DFT results

compound & space group & case & method & result \\
\hline
TaCoIr & No. 25 & - & DFT (r2SCAN) & crystal density 17.08 g/cm^3; mean NN distance 2.626 Å; length of lattice vector a 3.738 Å; unit-cell edge length b 3.824 Å; c-axis length 11.76 Å \\
PtLi₇ & No. 225 & +3% biaxial strain parallel to (001) & DFT (r2SCAN) & crystal density 3.251 g/cm^3; maximum first-shell Li–neighbour separation r_max 2.882 Å; strain perpendicular to the (001) plane -5.276 % \\
SnPbSe2 & P4/mmm & - & DFT (r2SCAN) & crystal density 7.066 g/cm^3; mean NN distance 3.052 Å; length of lattice vector a 4.316 Å; c-axis length 6.104 Å; avg. NN distance at the Pb site (6 neighbors) 3.052 Å \\
In₂Al₅As₄Sb₃ & No. 160 & - & DFT (r2SCAN) & crystal density 4.499 g/cm^3; mean NN distance 2.536 Å; length of lattice vector a 4.246 Å; c-axis length 73.03 Å; avg. NN distance at the In site (4 neighbors) 2.710 Å \\